Boltzmann equation in r²SCAN gives rutile-type ZrO₂ (temperature: 600) an avg. lattice thermal conductivity (LTC) at 600 K with the r2SCAN meta-GGA of 8.5 W/m·K, a minimum principal component of κ_ph(600 K) from the BTE at the r²SCAN level of 7.40 W/m·K, a max-to-min anisotropy ratio of the phonon thermal conductivity at 600 K from r²SCAN BTE calculations of 1.46, a mean relative phonon linewidth at 600 K (BTE, r2SCAN) of 4.8 % and a fraction of the phonon thermal conductivity carried by interband tunneling at 600 K (r2SCAN BTE) of 6 %.